## CrWMoO9 [P2/m]
PET-MAD-S 1.6 (machine-learned potential) results
remark: doubtful: the cell and its end members may not have kept one structure
ΔE_mix vs. Cmmm W2MoO9 and Cmmm Cr2MoO9: 23.72 meV atom⁻¹